First-principles data

SiH3CH3 adsorbed on Si-terminated TaSi2(10-12) precovered with 7.9 Br per nm², 1.53 nm² cell by rev-vdW-DF2 (remark: the layer has a lower arrangement that the search missed; may include a further rebuilding of the surface; a rough estimate, and no saddle; the path's top lies elsewhere) -> adlayer penetration energy, referenced to the gas-phase molecule 1.05 eV
H-passivated Si(100)-2×1 (one H on every dimer atom) after H-to-I exchange at an areal density of 1.7 nm⁻², recoil ejection of SiI from the surface, kick along the outward normal to the group SiI as a whole, which has 3 Si-Si bonds to the surface and whose Si lies 2.28 Å below the highest atom, 1.18 nm² cell at 0 K, one trajectory after a recoil of 31.24 eV, the departing fragment being the kicked atoms with any ligands that hung on them, less any that have broken away by r2SCAN molecular dynamics -> drag-back force on the escaping fragment at 8.52 fs 3.33 eV/Å, drag-back force on the escaping fragment at 17.23 fs 4.50 eV/Å, drag-back force on the escaping fragment at 26.05 fs 3.39 eV/Å, drag-back force on the escaping fragment at 34.98 fs 2.35 eV/Å, drag-back force on the escaping fragment at 44.05 fs 1.90 eV/Å, drag-back force on the escaping fragment at 53.26 fs 1.74 eV/Å